At the hybrid DFT (HSE06) level, a copper interstitial (Cuᵢ) in rutile tin dioxide (P4₂/mnm) (remark: a lower state may be missing; this method missed its lab check on levels) shows a full width at half maximum of the emission band at 300 K for hole capture at charge +1 of 0.68 eV.
According to DD-RSH-CAM, a titanium interstitial (Tiᵢ) in gallium phosphide (remark: a lower state may be missing; this method missed its lab check on levels) has a PL band width W(300 K) for electron capture by the +2 state of 0.21 eV.
According to DD-RSH-CAM, a nitrogen-on-oxygen substitution (N_O) in hexagonal lanthanum oxide (on the 1a site with 6 La + 6 O neighbours at a mean 2.94 Å) (remark: this method missed its lab check on levels) has a full width at half maximum of the emission band at 300 K for hole capture at charge -1 of 0.58 eV.
At the DD-RSH-CAM level, a silicon-on-nitrogen substitution (Si_N) in cubic boron nitride (F-43m) (remark: this method missed its lab check on levels) shows a PL band width W(300 K) for electron capture by the 0 state of 0.74 eV.
At the hybrid DFT (HSE06) level, a titanium interstitial (Tiᵢ) in 3C-silicon carbide (F-43m) (remark: a lower state may be missing; this method missed its lab check on levels) shows a full width at half maximum of the emission band at 300 K for hole capture at charge +2 of 0.36 eV.
At the hybrid DFT (HSE06) level, a platinum-on-titanium substitution (Pt_Ti) in anatase titanium dioxide (remark: a charge may not be stable) shows a PL band width W(300 K) for electron capture by the +1 state of 0.58 eV.
According to hybrid DFT (HSE06), a Bi atom occupying an Al lattice site in alpha-alumina has a PL band width W(300 K) for electron capture by the +1 state of 0.81 eV.
According to hybrid DFT (HSE06), a cobalt-on-titanium substitution (Co_Ti) in tetragonal perovskite barium titanate (remark: the perfect host is probably unstable at 0 K; this method missed its lab check on levels) has a PL band width W(300 K) for electron capture by the -1 state of 0.77 eV.